Computed values

DFT-PBEsol run on interfacial diffusion of P at the Ru(0001)/TiN(111) coincidence interface with N-terminated TiN, 16:13 coincidence cell, rotation angle 13.9°, TiN strained by 0.3% and 0.3% (remark: the same calculation in r2SCAN missed its lab check; an idealized interface) finished: activation energy including any defect formation (along [2-1-10]) = 2.55 eV, activation energy including any defect formation (along [01-10]) = 2.55 eV, activation energy in the easiest direction minus the bulk's = -1.41 eV, activation energy in the easiest direction minus the bulk's, plus the segregation energy = -1.91 eV
DFT-r2SCAN run on intergranular diffusion of C along the Σ9 (114)[1-10] symmetric tilt boundary in fcc Rh (remark: this method missed its lab check) finished: activation energy including any defect formation (along [1-10]) = 0.78 eV, activation energy including any defect formation (along [22-1]) = 1.90 eV, activation energy in the easiest direction minus the bulk's = -0.83 eV, activation energy in the easiest direction minus the bulk's, plus the segregation energy = -1.38 eV
RPBE run on W diffusion along the Σ3 (112)[1-10] symmetric tilt grain boundary in bcc Mo (remark: the same calculation in r2SCAN missed its lab check) finished: activation energy including any defect formation (along [1-10]) = 3.88 eV, activation energy including any defect formation (along [11-1]) = 3.65 eV, activation energy in the easiest direction minus the bulk's = -0.56 eV, activation energy in the easiest direction minus the bulk's, plus the segregation energy = -0.56 eV
RPBE run on titanium diffusion along the Σ5 (210)[001] symmetric tilt grain boundary in fcc copper (remark: the same calculation in r2SCAN missed its lab check) finished: activation energy including any defect formation (along [001]) = 0.85 eV, activation energy including any defect formation (along [1-20]) = 1.32 eV